Simulation summary

[r2SCAN+rVV10] hydroxylated bixbyite Y2O3(111), with 3.1 bridging OH per nm², band of the antisymmetric Mo-O stretch of O bonded to Mo and Y (2 modes per cell) at the reacting site after the step O-H* + MoO2Cl2 → O-MoO2Cl* + HCl, 1.9 nm² cell (remark: not checked against measurements; the product may have lower forms): IR intensity per cell with the field normal to the surface = 6.5 km/mol
[DFT (PBEsol)] diamond C(111):H surface (one H per top-layer C), band of the rock of CH3 bonded to N (the 2nd highest in wavenumber of 4 such; 3 modes per cell) at the reacting site after the step C-H* + Hf(NMe2)4 → C-Hf(NMe2)3* + HNMe2, 0.9 nm² cell (remark: not checked against measurements; the product may have lower forms; rough, from few k-points): infrared band strength per cell, summed over the two in-plane axes = 10 km/mol
[rev-vdW-DF2] adsorbate-free W(110), band of the skeletal bend at C bonded to two C, N and two W (mixed with the skeletal bend at W bonded to N and 10 W; the 2nd highest in wavenumber of 3 such; one mode per cell) at the reacting site after the step aniline → NHPh* + H* (aniline dissociates at a bond to H), 1.1 nm² cell (remark: not checked against measurements; the product may have lower forms): IR intensity per cell with the field normal to the surface = 0.0 km/mol
[DFT (PBEsol)] α-cristobalite SiO2(101) with 4.9 single silanols per nm², band of the O-H stretch of weakly hydrogen-bonded OH bonded to Si (the higher in wavenumber of 2 such; 2 modes per cell) at the reacting site before the step O-SiMe3* + Si2Cl6 → O-Si(SiCl3)Cl2* + SiMe3Cl (earlier: SiMe3(NMe2) binds at O-H and loses NMe2 as HNMe2; SiCl3 = trichlorosilyl), 1.6 nm² cell (remark: not checked against measurements; rough, from few k-points): infrared band strength per cell, summed over the two in-plane axes = 890 km/mol